1. clean AlN(10-10), surface Al atom (bonded to 3 N, and to Ru of the adsorbate; 0.3 Å above the adsorbate-free surface's top heavy atom) beside intact adsorbed Ru(EtCp)2, adsorbate coverage of 0.59 per nm²: HSE06 ΔSCF on r2SCAN+rVV10 geometries (remark: its lab check passed, but had no case like this; partly dissociated, with a bond stretched by over 18%; its calibration, in a metal, may not carry over) EB(Al 2p3/2) (adsorbate-free surface E_vac = 0, calibrated to one experimental line) 77.63 eV
2. clean p(2×2)-reconstructed Si0.5Ge0.5(100) surface with asymmetric dimers, Al atom (in C4H10AlO; bonded to O and C, and to Ge of the surface) of reacted AlMe2(OiPr) (split into C4H10AlO (on Ge and Si) and CH3 (on Si)), adsorbate coverage of 0.82 per nm²: r2SCAN ΔSCF on r2SCAN+rVV10 geometries (remark: its lab check passed, but had no case like this; one random arrangement of the alloy; its calibration, in a metal, may not carry over; other products may be lower) EB(Al 2p3/2) (adsorbate-free surface E_vac = 0, calibrated to one experimental line) 79.12 eV
3. (2×2) phase of fcc-site O on Ir(111) at 1/4 ML coverage, Al atom (bonded to C and 2 Cl, and to O of the surface) of intact adsorbed AlMeCl2, adsorbate coverage of 0.98 per nm²: r2SCAN ΔSCF on r2SCAN+rVV10 geometries (remark: its lab check passed, but had no case like this; its calibration, in a metal, may not carry over; at best metastable, as a reacted form is lower) Al 2p3/2 BE (vs. EF, one-point calibration to experiment) 73.38 eV
4. α-cristobalite SiO2(101) with 4.9 single silanols per nm², Al atom (bonded to 3 I, and to O of the surface) of intact adsorbed AlI3, coverage 0.61 per nm²: PBEsol ΔSCF on r2SCAN+rVV10 geometries (remark: its lab check passed, but had no case like this; its calibration, in a metal, may not carry over) EB(Al 2p3/2) (adsorbate-free surface E_vac = 0, calibrated to one experimental line) 80.67 eV
5. Al(111) (clean surface), surface Al atom (bonded to 9 Al, and to Si of the adsorbate; 0.2 Å above the adsorbate-free surface's top heavy atom) beside the adsorbed product of the step SiH4 → SiH3* + H*, adsorbate coverage of 0.91 per nm²: PBEsol ΔSCF on r2SCAN+rVV10 geometries (remark: its lab check passed, but had no case like this; the product may have lower forms) Al 2p3/2 BE (vs. EF, one-point calibration to experiment) 72.52 eV, XPS chemical shift of Al 2p3/2 from the substrate component -0.12 eV
6. pristine surface of amorphous Al2O3, Al atom (bonded to 3 Cl, and to 2 O of the surface) of intact adsorbed AlCl3, adsorbate coverage of 0.90 per nm²: PBEsol ΔSCF on r2SCAN+rVV10 geometries (remark: its lab check passed, but had no case like this; one small patch, and a learned potential made the glass; partly dissociated, with a bond stretched by over 18%; its calibration, in a metal, may not carry over; a bond of the surface opens) EB(Al 2p3/2) (adsorbate-free surface E_vac = 0, calibrated to one experimental line) 80.86 eV
7. Rh(111) (clean surface), Al atom (bonded to 3 N, and to 3 Rh of the surface) of intact adsorbed Al(NMe2)3, adsorbate coverage of 1.01 per nm²: RPBE ΔSCF on r2SCAN+rVV10 geometries (remark: its lab check passed, but had no case like this; its calibration, in a metal, may not carry over) Al 2p3/2 BE (vs. EF, one-point calibration to experiment) 73.37 eV
8. Ru(0001) fully covered with fcc-site H, Al atom (bonded to 3 N, and to Ru of the surface) of intact adsorbed Al(NMe2)3, adsorbate coverage of 0.99 per nm²: RPBE ΔSCF on r2SCAN+rVV10 geometries (remark: its lab check passed, but had no case like this; its calibration, in a metal, may not carry over; a bond of the surface opens) Al 2p3/2 BE (vs. EF, one-point calibration to experiment) 72.85 eV
9. Cu(110) (clean surface), Al atom (in C2H6Al; bonded to 2 C, and to 5 Cu of the surface) of the adsorbed product of the step AlMe3 → AlMe2* + Me*, adsorbate coverage of 0.93 per nm²: r2SCAN ΔSCF on r2SCAN+rVV10 geometries (remark: its lab check passed, but had no case like this; its calibration, in a metal, may not carry over; the product may have lower forms) Al 2p3/2 BE (vs. EF, one-point calibration to experiment) 72.60 eV
10. bare W(110), Al atom (bonded to 4 W of the surface) of the adsorbed product of the step AlMe* → Al* + Me* (earlier: AlMe3 monomer dissociates at its bond to Me, then the fragment gives Me to the face), coverage 0.88 per nm²: RPBE ΔSCF on r2SCAN+rVV10 geometries (remark: its lab check passed, but had no case like this; its calibration, in a metal, may not carry over; the product may have lower forms) Al 2p3/2 BE (vs. EF, one-point calibration to experiment) 71.70 eV
11. La2O3(0001) (hexagonal, hydroxylated, 10.0 OH/nm²), Al atom (in CH3AlCl; bonded to C and Cl, and to 2 O of the surface) of the adsorbed product of the step O-H* + AlMe2Cl → O-AlMeCl* + CH4, adsorbate coverage of 0.83 per nm²: HSE06 ΔSCF on r2SCAN+rVV10 geometries (remark: its lab check passed, but had no case like this; one of several forms of this termination; the surface is metastable, as it has a lower form; its calibration, in a metal, may not carry over; the product may have lower forms; a little less sure, as it converged slowly) EB(Al 2p3/2) (adsorbate-free surface E_vac = 0, calibrated to one experimental line) 77.15 eV